Computed values

With DFT-PBEsol, we obtain for Be₃HgTe₃S [R3m, rhombohedral] an incompressibility of 60 GPa.

With DFT-PBEsol, we obtain for Y₄Ni₆TlInGe₈ [I4̄2m, tetragonal] an incompressibility of 114 GPa.

With PET-MAD-S 1.6 (machine-learned potential), we obtain for Fr₈Hg₂As₃P [Pm, monoclinic] an incompressibility of 15 GPa.

With PET-OMAD-S (machine-learned potential), we obtain for Zr₃Ti₃GeSi₂ [P6̄2m, hexagonal] an incompressibility of 123 GPa.

Calculations on BaCaF₂ [R3̄m, rhombohedral] with DFT-PBEsol yield an incompressibility of 41 GPa.

Calculations on CuAlSe₂ [C2, monoclinic] with PET-MAD-S 1.6+D3(BJ) (machine-learned potential) yield an incompressibility of 32 GPa. In the lab, CuAlSe2 (chalcopyrite, I-42d) shows a bulk modulus of 84 GPa.

Calculations on PdZnIn₄ [P4/mmm, tetragonal] with PET-OMat-S (machine-learned potential) yield an incompressibility of 46 GPa.

Calculations on Mg₂PdAu₆ [C2/m, monoclinic] with PET-OMat-S (machine-learned potential) yield an incompressibility of 115 GPa.

Calculations on Zr2TiFe2Cu [I4/mmm] with PET-OMat-S (machine-learned potential) yield an incompressibility of 132 GPa.

With SevenNet-0+D3(BJ) (machine-learned potential), we obtain for K2SrZn2S4 [C2/m] an incompressibility of 29 GPa.

With SevenNet-l3i5 (machine-learned potential), we obtain for Co₂Pt₄AuCu [P4mm, tetragonal] an incompressibility of 177 GPa.

With DFT-PBEsol, we obtain for BaNb₂O₆ [Pbam, orthorhombic] an incompressibility of 126 GPa.

With DFT-PBEsol, we obtain for FeCo₂Pt [P4mm, tetragonal] an incompressibility of 235 GPa.

Calculations on HfS₂ [Fd3̄m, cubic] with DFT-PBEsol yield an incompressibility of 45 GPa. In experiments on HfS2 (P-3m1), the bulk modulus is 31.9 GPa.

With PET-OMat-S (machine-learned potential), we obtain for Ca₂Zn₇Ga [P4̄m2, tetragonal] an incompressibility of 53 GPa.

Calculations on Pt₄NiCo₅ [Cmmm, orthorhombic] with PET-OMat-S (machine-learned potential) yield an incompressibility of 154 GPa.